{"compound": "gaseous Cu(OH)(Me-amd)", "system": "name: (N,N'-dimethylacetamidinato)(hydroxo)copper", "method": "ωB97M-V//ωB97X-D3(BJ)", "contribution of nitrogen 2p atomic orbitals to the molecular orbital holding the excess electron in the rearranged anion [%]": 59, "contribution of copper 3d atomic orbitals to the molecular orbital holding the excess electron in the rearranged anion [%]": 29, "contribution of hydrogen 1s atomic orbitals to the molecular orbital holding the excess electron in the rearranged anion [%]": 7, "contribution of oxygen 2p atomic orbitals to the molecular orbital holding the excess electron in the rearranged anion [%]": 5, "RMS radius of the excess-electron orbital in the rearranged anion [Å]": 2.0}